Simulation summary

| Compound | System | Method | Remark | Result |
|---|---|---|---|---|
| amorphous In-Zn mixed oxide with a molar In-to-Zn ratio of 1:2 | O atom (bonded to 2 In and 2 Zn at 1.90 to 2.26 Å), quenched structure 4, no defects | HSE06 on r²SCAN geometries | such values missed their lab check; a learned potential made the glass | ¹⁷O quadrupole coupling C_Q (eQV_zz/h) 2.98 MHz |
| am-In₂O₃ | In atom (bonded to 5 O; to 6 O without the defect; 2.55 Å from the defect) at an O vacancy (charge 0; the missing O was bonded to 3 In; nearest metals In at 1.8 Å, In at 2.0 Å, In at 2.6 Å, In at 3.5 Å and In at 3.8 Å) | LAK on r²SCAN geometries | such values missed their lab check, which had only other elements; a learned potential made the glass; the structure isn't a minimum in HSE06 | quadrupole coupling constant C_Q of ¹¹⁵In 275 MHz |
| the gas-phase abstraction Ir(Me-amd)(CO)2 + OH → Ir(CH3NC(CH2)NCH3)(CO)2 + H2O | Me-amd: N,N'-dimethylacetamidinate | ωB97X-D3(BJ) | - | S(products) − S(reactants) at 298 K and 1 bar 2.9 J/(mol K); zero-point energy correction to the reaction enthalpy -1.9 kJ/mol |
| hydroxylated (101) face of α-cristobalite SiO₂ with 4.9 OH nm⁻² present as single silanols | band of the Si-O stretch of O bonded to Hf and Si (mixed with the Hf-O stretch of O bonded to Hf and Si; motion of the slab's own bonds; one mode per cell) at the reacting site after the step O-HfCl3* + HCOOH → O-HfCl2(O2CH)* + HCl (earlier: HfCl4 binds at O-H and loses Cl as HCl), slab model with a cell area of 1.6 nm² | PBEsol | another conformer than in r2SCAN+rVV10; the product may have lower forms | mean internuclear distance r of the bonds taking part in the stretch 1.626 angstrom |
| formation of SiH₂Cl* and H* from adsorbed SiH₃Cl on (010)-oriented ScSi with Sc/Si surface termination (Miller indices for c < a < b) | - | optB88-vdW//rev-vdW-DF2 | not checked against measurements | surface reaction energy ΔE, each adsorbate in its own cell -0.71 eV |
| (110) facet of RuAl, Al/Ru-terminated, with adsorbed C₂H₅ | periodic surface cell of 1.01 square nanometres | optB88-vdW//rev-vdW-DF2 | not checked against measurements; a forced packing, past saturation | adsorbate formation energy averaged over the layer, 9.9 nm⁻², with chemical potentials set by CH₄(g) and H₂(g) 2.01 eV |
| polar Pca2_1 ZrO₂(111) slab between the (0001) faces of two ruthenium electrodes shorted together | 6 cation planes thick, hcp Ru strained to fit the film, abrupt single-domain model, polarization counted from cubic fluorite, with 1/2 O removed and 1/2 F added for each outermost cation at its top interface, polarized away from the top interface | r²SCAN+rVV10 | not checked against measurements | polarisation along the film normal at mid-thickness as a proportion of its bulk value 118 % |
| an O vacancy with added Cl near the interface of Al2O3 on cation-terminated In0.5Ga0.5As(001) | 0.1 Å into the In0.5Ga0.5As from interface 1, the upper cation-terminated (001) face of In0.5Ga0.5As against Al2O3 | HISS | one site in one model; one charge is only metastable; includes a wider rearrangement of the stack; its depth differs with its charge; the same calculation in HSE06 missed its lab check | ε(+1/0) − E_VBM, In₀.₅Ga₀.₅As 1.58 eV; ε(+1/-1) − E_VBM, In₀.₅Ga₀.₅As 0.89 eV |